DFT results

Calculations on an O atom (bonded to 2 Ga and 2 Zn; to 1 Ga and 2 Zn without the defect; 3.82 Å from the defect) at an O vacancy (charge +2; the missing O was bonded to 1 In, 2 Ga and 1 Zn; nearest metals Ga at 1.9 Å, Ga at 2.0 Å, Zn at 2.1 Å, In at 2.5 Å and Zn at 3.7 Å) in low-density a-InGaZnO4 model with ρ = 5.24 g·cm⁻³ with LAK on r²SCAN geometries (remark: such values missed their lab check; a learned potential made the glass; includes a lasting rearrangement of the glass; the sign means little, as η is near 1) yield a NQCC C_Q for ¹⁷O of 1.74 MHz.